a-Si3N4 surface bearing 4.3 NH2 groups and 4.3 NH groups per nm², reaction N-H* + SiH2(NEt2)2 → N-SiH2(NEt2)* + HNEt2 (SiH2(NEt2)2 = bis(diethylamino)silane), in-plane cell area 2.33 nm²; r2SCAN+rVV10 (remark: its edge-sharing tetrahedra may be unusually reactive; one patch of a glass that a learned potential made; the slab has a lower form); length of the new Si-N bond in the product 1.70 Å